| Formula | System | Method | Shortest bond length from In to the ligand's amine N [Å] | Longest bond length from In to the ligand's amine N [Å] | Shortest In–OH2 bond length [angstrom] | Greatest indium–oxygen bond length to an aqua ligand [angstrom] |
|---|---|---|---|---|---|---|
| aqueous [In(C4H13N3)(H2O)3]³⁺ | distorted octahedral, singlet, ligand bound by 3 amine N; ligand, in any protonation state: diethylenetriamine | B3LYP-D4/C-PCM with no outer waters | 2.248 | 2.282 | 2.224 | 2.262 |